Q: What does r2SCAN+U give for K4NaPu3O12 [C2/m]?
A: The magnetization is 0.11 T.